Benchmark for Ca3SnSi2O9 (P21/c)

### Static dielectric constant
| source | value | notes |
|---|---|---|
| lab | 8.4 | cuspidine, ceramic, microwave frequency |
| DFT (r2SCAN) | 9.47 | calculated |